* orthorhombic Rb₂VI₃F [Immm, orthorhombic]: DFT-HSE06 net moment 0.43 μB/atom
* monoclinic Fe₂As₂O₇ [C2/m, monoclinic]: PBEsol+U net moment 0.73 μB/atom
* trigonal VSnS₂Se₂ [P3̄m1, trigonal], -1% biaxial strain parallel to (0001): HSEsol net moment 0.17 μB/atom
* CuNiGe3O8 [Cm], -1.5% biaxial strain in the (100) plane: vdW-DF-C09 net moment 0.15 μB/atom
* cubic CrPb₄ [Im3̄m, cubic]: HISS (remark: not the ground state) net moment 0.74 μB/atom
* eta-Mn3N2 [I4/mmm]: AM05 net moment 0.00 μB/atom
* tetragonal Zr₄WCr [P4/mmm, tetragonal]: DFT-HSE06 net moment 0.35 μB/atom
* Heusler ScCo₂Sn: r2SCAN+SOC net moment 0.29 μB/atom; vs expt.: saturation moment per atom = 0.255 μB (at 4.2 or 5 K)
* Li3CeBi2 [P-3m1]: DFT-HSE06 net moment 0.17 μB/atom
* trigonal MoHgInF₆ [P312, trigonal]: DFT-HSE06 net moment 0.11 μB/atom
* monoclinic VAu₅ [P2/m, monoclinic], +0.75% biaxial strain parallel to (001): optB88-vdW net moment 0.00 μB/atom
* MnFeInGa [Pmmm], -2% biaxial strain in the (010) plane: LAK net moment 1.51 μB/atom